{"compound": "Pt4GeSi3", "space_group": "Pm", "method": "GGA-PBE", "electronic density of states near the Fermi level (within about 0.4 eV) [states/eV per atom]": 0.246}
{"compound": "ZrNbO4", "space_group": "P-4m2", "system": "neutral niobium on the zirconium site (NbZr), 24 atoms per supercell", "method": "LDA", "remark": "doubtful", "electronic density of states near the Fermi level (within about 0.4 eV) [states/eV per atom]": 0.642}
{"compound": "Ga4N3P", "space_group": "P3m1", "system": "phosphorus-site silicon (SiP), substituted fraction x = 1/4", "method": "r²SCAN", "remark": "doubtful", "electronic density of states near the Fermi level (within about 0.4 eV) [states/eV per atom]": 0.072}
{"compound": "PtNiAl2", "space_group": "I4/mmm", "system": "Pd substituting for Pt, 1 in 8", "method": "GGA-PBEsol", "electronic density of states near the Fermi level (within about 0.4 eV) [states/eV per atom]": 0.410}
{"compound": "Co3NiSi8", "space_group": "Pmmm", "method": "GGA-PBE", "electronic density of states near the Fermi level (within about 0.4 eV) [states/eV per atom]": 0.270}
{"compound": "Ca2Y2CAs2", "space_group": "P-6m2", "system": "carbon-site phosphorus (PC), substituted fraction x = 1/4", "method": "r²SCAN", "remark": "doubtful", "electronic density of states near the Fermi level (within about 0.4 eV) [states/eV per atom]": 0.191}
{"compound": "In2GaP2Bi", "space_group": "P3m1", "system": "phosphorus-site selenium (SeP) (next to 1 Ga and 3 In), -1% biaxial strain in the (0001) plane (indexed on the ordered cell), 25% Se doping", "method": "LDA (VWN)", "electronic density of states near the Fermi level (within about 0.4 eV) [states/eV per atom]": 0.253}
{"compound": "B2 AlRu", "method": "optB88-vdW", "electronic density of states near the Fermi level (within about 0.4 eV) [states/eV per atom]": 0.728}